Simulation summary

- Ti3PtBe8 (No. 160): r2SCAN 3d-projected electron count per Ti site in the occupied bands 2.8, Ti 3d-band center vs. EF (occupied states) -1.77 eV, 5d-projected electron count per Pt site in the occupied bands 8.7, Pt 5d-band center vs. EF (occupied states) -4.81 eV